* YZnAsO (P4/nmm): TASK median optical transition energy E_med 5.285 eV
* SnSiO₄ (I4₁/a): GGA-PBEsol median optical transition energy E_med 9.617 eV
* ZnCdC₂N₄ (R3̄m), superlattice with 2/2 periodicity: HSE03 median optical transition energy E_med 8.117 eV
* CuHg2BS4 (I-4): r²SCAN median optical transition energy E_med 3.836 eV